DFT results

Within r2SCAN+rVV10, MoO2Cl2 adsorbed on a full inhibitor layer of (dimethylamino)trimethylsilane (bound by SiMe3(NMe2) → SiC3H9* + C2H6N*; 1.3 per nm²), less one molecule per cell, on clean TiSi2(001) with the C54 structure (A = 1.57 nm² per cell) (remark: not checked against measurements; the slab has a lower form) is found to have a molecular adsorption energy (negative if bound) of -5.52 eV.
Ethanethiol adsorbed on bare Mo(110) (1.12 nm² cell) was studied in rev-vdW-DF2//r2SCAN+rVV10 (remark: this method missed its lab check on desorption), where its molecular adsorption energy (negative if bound) equals -1.73 eV.
HfCl4 adsorbed on a full inhibitor layer of 3-hexyne (bound by hexyne + H* → C6H11*; 2.5 per nm²) on amorphous HfO2 with 6.7 OH per nm² (1.19 nm² cell) was studied in rev-vdW-DF2//r2SCAN+rVV10 (remark: not checked against measurements; one patch of a glass that a learned potential made), where its molecular adsorption energy (negative if bound) equals -1.07 eV.
Within optB88-vdW//r2SCAN+rVV10, MoOF4 adsorbed on a-Ta2O5 (4.7 OH/nm²) (A = 1.27 nm² per cell) (remark: not checked against measurements; includes a surface proton's move; one patch of a glass that a learned potential made; the slab has a lower form) is found to have a molecular adsorption energy (negative if bound) of -1.70 eV.
Tetrakis(dimethylamido)hafnium adsorbed on a full inhibitor layer of ethanol (bound by EtOH + OH* → C2H5O* + H2O; 4.5 per nm²) on hydroxylated m-ZrO2(-111) slab carrying 4.5 bridging OH per nm² (A = 1.33 nm² per cell) was studied in r2SCAN+rVV10 (remark: not checked against measurements), where its molecular adsorption energy (negative if bound) equals -0.65 eV.
Within RPBE//r2SCAN+rVV10, thiophene adsorbed on bare Cu(111) (0.88 nm² cell) (remark: not checked against measurements) is found to have a molecular adsorption energy (negative if bound) of 0.52 eV.
Tricarbonyl(trimethylenemethane)ruthenium adsorbed on a full inhibitor layer of (dimethylamino)dimethyl(3,3,3-trifluoropropyl)silane (bound by SiMe2(C2H4CF3)(NMe2) + H* → SiC5H10F3* + C2H7N; 0.7 per nm²) on methyl-functionalized amorphous SiO2 (model of SiOCH) with 2.8 Si-CH3/nm² and 1.4 OH/nm² (A = 1.45 nm² per cell) was studied in r2SCAN+rVV10 (remark: not checked against measurements; one patch of a glass that a learned potential made; the slab may have a lower form), where its molecular adsorption energy (negative if bound) equals -0.60 eV.
Within rev-vdW-DF2//r2SCAN+rVV10, bis(diethylamino)silane adsorbed on a full inhibitor layer of aniline (bound by aniline → C6H6N* + ½ H2; 2.0 per nm²) on clean (110) facet of W (A = 1.48 nm² per cell) (remark: not checked against measurements) is found to have a molecular adsorption energy (negative if bound) of -1.75 eV.
Within r2SCAN+rVV10, isopropoxodimethylaluminium adsorbed on a full inhibitor layer of (dimethylamino)trimethylsilane (bound by SiMe3(NMe2) → SiC5H14N* + ½ H2; 1.9 per nm²) on clean (0001) facet of Ru (A = 1.57 nm² per cell) (remark: not checked against measurements; the inhibitors move aside, over an unknown barrier) is found to have a molecular adsorption energy (negative if bound) of -1.11 eV.
Tricarbonyl(cycloheptatriene)molybdenum adsorbed on amorphous Al2O3 with 7.2 OH per nm² (1.11 nm² cell) was studied in HSE06-D3(BJ)//r2SCAN+rVV10 (remark: not checked against measurements; one patch of a glass that a learned potential made; the slab has a lower form), where its molecular adsorption energy (negative if bound) equals -1.20 eV.
Tricarbonyl(trimethylenemethane)ruthenium adsorbed on a full inhibitor layer of CF3COOH (bound by CF3COOH → C2O2F3* + ½ H2; 5.6 per nm²) on bare (100) face of TiN (A = 1.78 nm² per cell) was studied in rev-vdW-DF2//r2SCAN+rVV10 (remark: not checked against measurements; its electronic state is in doubt), where its molecular adsorption energy (negative if bound) equals -0.21 eV.
Within optB88-vdW//r2SCAN+rVV10, aniline adsorbed on clean (111) facet of Rh (A = 0.99 nm² per cell) (remark: not checked against measurements; its electronic state is in doubt; r2SCAN+rVV10's magnetism here may be an artefact) is found to have a molecular adsorption energy (negative if bound) of -2.62 eV.
Within rev-vdW-DF2//r2SCAN+rVV10, tris(acetylacetonato)ruthenium adsorbed on a full inhibitor layer of acetic acid (bound by AcOH + NH2* → C2H3O2* + NH3; 4.3 per nm²), less one molecule per cell, on amorphous Si3N4 surface with 4.3 NH2 nm⁻² and 4.3 NH nm⁻² (A = 1.16 nm² per cell) (remark: not checked against measurements; one patch of a glass that a learned potential made; the slab has a lower form) is found to have a molecular adsorption energy (negative if bound) of -1.06 eV.
Tetrakis(dimethylamido)titanium adsorbed on a full inhibitor layer of bis(dimethylamino)dimethylsilane (bound by SiMe2(NMe2)2 + H* → SiC4H12N* + C2H7N; 2.0 per nm²) on a-TiO2 (4.1 OH/nm²) (A = 1.46 nm² per cell) was studied in optB88-vdW//r2SCAN+rVV10 (remark: not checked against measurements; one patch of a glass that a learned potential made), where its molecular adsorption energy (negative if bound) equals -1.16 eV.
MoCl5 adsorbed on a full inhibitor layer of acetylacetone (enol) (bound by Hacac → C5H7O2* + ½ H2; 2.7 per nm²), less one molecule per cell, on bare Co(0001) (1.47 nm² cell) was studied in optB88-vdW//r2SCAN+rVV10 (remark: not checked against measurements; the inhibitors move aside, over an unknown barrier), where its molecular adsorption energy (negative if bound) equals -4.32 eV.
Within rev-vdW-DF2//r2SCAN+rVV10, tetrakis(dimethylamido)hafnium adsorbed on a full inhibitor layer of bis(dimethylamino)dimethylsilane (bound by SiMe2(NMe2)2 + H* → SiC4H12N* + C2H7N; 1.4 per nm²), less one molecule per cell, on Cu2O(100) with bridging OH at an areal density of 5.6/nm², standing in for copper's native oxide (A = 1.43 nm² per cell) (remark: not checked against measurements) is found to have a molecular adsorption energy (negative if bound) of -1.21 eV.